Simulation summary

At the rigid-ion Morse (force field) level, CaGe4O9 [C2, No. 5] (+1% (010) biaxial strain, out-of-plane dimension fixed) shows a strain energy of 2.376 meV atom⁻¹ and an avg. in-plane stress (+ = tension) of 2.912 GPa. According to GFN1-xTB (tight binding), Al5In2P3As4 [R3m, No. 160] (uniaxial ε_[0001] = -4.5%, ε_⊥ = 0) has a strain energy of 17.22 meV atom⁻¹ and a tension-positive uniaxial stress of -5.414 GPa. According to DFT (PBEsol), Al3P2As [Imm2, No. 44] (+1.6% (001) biaxial strain, out-of-plane dimension fixed) has a strain energy of 5.920 meV atom⁻¹ and an avg. in-plane stress (+ = tension) of 2.749 GPa. According to MACE-MPA-0 (machine-learned potential), AlCuNiZr [F-43m, No. 216] (+0.75% biaxial strain parallel to (001)) has a strain energy of 0.816 meV atom⁻¹ and an avg. in-plane stress (+ = tension) of 1.187 GPa. At the EAM (force field) level, L21 AlCu2Ti (+1.6% (001) biaxial strain, out-of-plane dimension fixed) shows a strain energy of 2.582 meV atom⁻¹ and an avg. in-plane stress (+ = tension) of 1.765 GPa. According to r2SCAN meta-GGA, Si2CN4 [Aea2] (+1% biaxial strain in the (001) plane, other dimensions held) has a strain energy of 3.734 meV atom⁻¹ and an avg. in-plane stress (+ = tension) of 4.530 GPa. According to PET-MAD-S 1.6 (machine-learned potential), CuScSi [P63/mmc, No. 194] (-0.8% biaxial strain parallel to (0001)) has a strain energy of 1.431 meV atom⁻¹ and an avg. in-plane stress (+ = tension) of -1.834 GPa. At the r2SCAN+D3(BJ)-ATM level, RbCsGeBr4 [I4mm, No. 107] (-1% biaxial strain parallel to (110)) shows a strain energy of 0.794 meV atom⁻¹ and an avg. in-plane stress (+ = tension) of -0.348 GPa. According to PET-OMAD-S (machine-learned potential), KHS [P21/m, No. 11] (+2.4% biaxial strain parallel to (001)) has a strain energy of 2.770 meV atom⁻¹ and an avg. in-plane stress (+ = tension) of 0.782 GPa. According to DFT (PBEsol), Al2SrTe4 [I422, No. 97] (-2.25% (001) biaxial strain, out-of-plane dimension fixed) has a strain energy of 6.609 meV atom⁻¹ and an avg. in-plane stress (+ = tension) of -1.533 GPa. According to optB88-vdW, Ag2HgSnS4 [I-42m] (+1% uniaxial strain along [001]) has a strain energy of 0.184 meV atom⁻¹ and a tension-positive uniaxial stress of 0.231 GPa. According to r2SCAN meta-GGA, BiBa2K2Sb [P-4m2, No. 115] (-0.75% biaxial strain parallel to (100)) has a strain energy of 0.581 meV atom⁻¹ and an avg. in-plane stress (+ = tension) of -0.261 GPa. According to PET-OMAD-S (machine-learned potential), Sc2ZnAl [P4/mmm] (+3% biaxial strain in the (110) plane) has a strain energy of 16.49 meV atom⁻¹ and an avg. in-plane stress (+ = tension) of 4.505 GPa. At the AM05 level, MgCs2H4 [I4/mmm, No. 139] (-0.8% [100] uniaxial strain) shows a strain energy of 0.138 meV atom⁻¹ and a tension-positive uniaxial stress of -0.279 GPa. At the r2SCAN+D3(BJ) level, Ga2In2SSe3 [Pm, No. 6] (-3% biaxial strain parallel to (001)) shows a strain energy of 16.17 meV atom⁻¹ and an avg. in-plane stress (+ = tension) of -3.462 GPa. According to r2SCAN meta-GGA, AgYSe2 [C2/m, No. 12] (+1% biaxial strain parallel to (010)) has a strain energy of 1.253 meV atom⁻¹ and an avg. in-plane stress (+ = tension) of 0.762 GPa.